Computed values

Mg7Cd8SnSi16P32 in P2 by r2SCANh -> volume per atom 21 Å³ per atom
L10 PtHg by r2SCAN-L -> density 18.09 g/cm3, DOS at EF 0.25 per eV per atom
Hf2V3N5 in C2/m by DFT-r2SCAN -> calculated minimum direct band gap 0.20 eV
Li2NbO3(001) in Immm by r2SCAN+rVV10 -> E_vac − EF 2.7 eV
Sr7GdMn8Se8O48 in P1 by r2SCAN+U (remark: the magnetic order is undecided) -> total magnetic moment per atom 0.2 μB/atom
Sc5Ta2N8(130) in Cmcm by DFT-r2SCAN -> E_vac − EF 2.7 eV
K2Sn2O3 in R32 by r2SCAN+rVV10 -> total magnetic moment per atom 0.0 μB/atom
PbLa3W6O24 in P1 by DFT-HSE06 -> formation energy -2.4 eV/atom
BeWO4 in F-43m, (110) surface by DFT-r2SCAN -> E_vac − E_VBM 8.7 eV
Cs2Ba4NiZn4Si29 in I-4 by DFT-r2SCAN -> bulk elastic modulus 73 GPa
CaBi4Si3O13 in P63 by DFT-r2SCAN -> total magnetic moment per atom 0.0 μB/atom
NaLaSe2 in C2/m, As-for-Se substitution by r2SCAN+rVV10, against HSE06's band edges -> dopant acceptor ionisation energy from the valence-band edge 0.44 eV, energy separation between the deepest defect level and the nearest band edge 0.44 eV